Calculated properties

SiO2 layer on the 4H-SiC(1-100) surface, O vacancy (charge +2; 0.3 Å into the amorphous SiO2 from the interface; nearest its centre are Si at 2.0 Å, Si at 2.7 Å and O at 2.7 Å) in a stack | PBEsol on HSE06 geometries (remark: atoms' shifts narrowly missed their lab check; one small model of the interface) | defect-induced initial-state C 1s core-level shift for one atom 3.0 Å from the defect center 1.28 eV | defect-induced initial-state O 1s core-level shift for one atom 3.1 Å from the defect center 0.85 eV | mean defect-induced chemical shift of the oxygen 1s binding energy (initial state, 2 atoms at 3.2 Å from the defect centre) 1.06 eV | defect-induced initial-state Si 2p core-level shift for one atom 3.2 Å from the defect center 1.21 eV | defect-induced initial-state O 1s core-level shift for one atom 3.4 Å from the defect center 0.86 eV | initial-state contribution to the defect-induced Si 2p binding-energy shift ΔE_B of an individual atom 3.4 Å from the defect center (algebraically lower of 2 distinct shifts at that distance) 0.87 eV